{"compound": "cubic Ti-Ir-Ag-Cu compound TiIrAgCu", "space_group": "F-43m", "method": "HSE12s", "volume [Å³/atom]": 14.6}
{"compound": "monoclinic lithium gold lead telluride (LiAuPbTe2)", "space_group": "P2/c", "method": "DFT (PBEsol)", "volume [Å³/atom]": 28.3}
{"compound": "tetragonal Mg-Cd-Sc-Zr compound MgCdSc8Zr2", "space_group": "I4/mmm", "system": "biaxially strained by +0.8% in the (110) plane", "method": "HISS", "volume [Å³/atom]": 24.5}
{"compound": "trigonal GaAlAsSb", "space_group": "P3m1", "system": "pressurized to 6 GPa", "method": "DFT (r2SCAN)", "volume [Å³/atom]": 23.8}